First-principles data

orthorhombic VRuCrPt (space group Pmmm) by PBEsol → density of electronic states g(E) within roughly 0.2 eV on either side of the Fermi level 0.970 states/eV per atom, average band velocity magnitude at E_F 4.057 10⁵ m/s
rhombohedral Nb2VN3 (space group R32) by r2SCAN → lattice constant a 5.009 Å, cell parameter along the c axis 8.408 Å, mass per unit volume 7.600 g/cm^3, average nearest-neighbor distance 2.167 Å, minimum first-shell coordination distance d_min of V 2.177 Å, maximum first-shell V–neighbour separation r_max 2.177 Å
Sn7S6Se (space group R-3), +2.25% biaxial strain in the (11-20) plane, other dimensions held by PBEsol → strain energy 9.993 meV per atom, ⟨σ_∥⟩ (tension positive) 2.869 GPa
Ti2Ta2Nb2C3 (space group C2/m) by MACE-MPA-0 (machine-learned potential) → bulk modulus B_0 214 GPa
monoclinic Ba2Bi2O7 (space group C2/m) by revTPSS (remark: doubtful: it includes the strain energy of another functional's geometry) → formation enthalpy -1.53 eV per atom
tetragonal Pb3CdSe4 (space group I4/mmm), at a pressure of 8 GPa by GFN1-xTB (tight binding) → V/N 23.6 Å3/atom
orthorhombic InWN3 (space group Pmc21), +3% biaxial strain parallel to (001), zero out-of-plane strain by PBEsol → median photon energy hν for optical transitions 3.442 eV, strain energy 21.02 meV per atom, ⟨σ_∥⟩ (tension positive) 8.454 GPa
monoclinic LiZnIn (space group C2/m) by PBEsol → V/N 18.2 Å3/atom
tetragonal Y3PdZn2 (space group P4/mmm), +2.4% uniaxial strain parallel to [001] by r²SCAN+rVV10 → density of electronic states g(E) within roughly 0.2 eV on either side of the Fermi level 0.652 states/eV per atom
orthorhombic AgSbS2 (silver antimony disulfide) (space group Pnma) by r²SCAN+D3(BJ) → formation enthalpy -0.29 eV per atom [measured: AgSbS2 (phase not stated): formation enthalpy = -103 kJ/mol (298 K, EMF)]
tetragonal Ta4CrW3N4 (space group I4mm), +3% biaxial strain parallel to (001), zero out-of-plane strain by PBEsol → density of electronic states g(E) within roughly 0.4 eV on either side of the Fermi level 0.339 states/eV per atom, strain energy 51.58 meV per atom, ⟨σ_∥⟩ (tension positive) 21.44 GPa
monoclinic Ba2SrZr3O9 (space group Pm), same cell size and shape as Ba2SrTi3O9 by SCAN (remark: doubtful) → harmonic mean of the directional hole effective masses 0.751 m_e
rhombohedral MgZrO3 (magnesium zirconium trioxide) (space group R-3) by r2SCAN → V/N 11.6 Å3/atom
monoclinic Sr3MoS6 (space group C2/m) by PBEsol → V/N 24.6 Å3/atom
tetragonal Na6PNbS8 (space group P-4m2) by PBEsol → calculated E_gap 2.67 eV
CuAl2-type iron distannide by PBEsol → lattice constant a 6.434 Å, cell parameter along the c axis 5.253 Å, mass per unit volume 8.958 g/cm^3, average nearest-neighbor distance 2.705 Å, minimum first-shell coordination distance d_min of Sn 2.744 Å, maximum first-shell Sn–neighbour separation r_max 3.407 Å [measured: a = 6.52, c = 5.31 Å (CuAl2 type (C16))]
tetragonal MgY2 (space group I4/mmm), +1.5% biaxial strain parallel to (100) by MEAM (force field) → strain energy 2.325 meV per atom, ⟨σ_∥⟩ (tension positive) 0.855 GPa
C16H11BrO (space group P21/c), at 2 GPa by rVV10 (remark: doubtful: the cell isn't fully relaxed) → effective mass of electrons 5.74 m_e
tetragonal LaAg2Sn2 (space group I4/mmm) by r2SCAN → formation enthalpy -0.48 eV per atom
trigonal Sb2AgTe4 (space group P3m1) by OFR2 → calculated E_gap 0.00 eV
RuTiTaO6 (space group P42nm), -1.5% biaxial strain in the (001) plane by BEEF-vdW → total magnetic moment per atom 0.11 μB per atom
rhombohedral Cr2GaN (space group R3m), spin-unpolarized by WC → density of electronic states g(E) within roughly 0.4 eV on either side of the Fermi level 1.066 states/eV per atom
Mn3Fe2Pt (space group P3m1) by PBEsol+DMFT (remark: not the ground state) → highest long-lived on-site d-electron moment in the paramagnetic (PM) phase 3.657 μ_B, largest instantaneous d-shell magnetic moment 3.792 μ_B
rhombohedral CsClF6 (space group R-3m) by PBEsol (remark: doubtful) → effective mass of electrons 2.37 m_e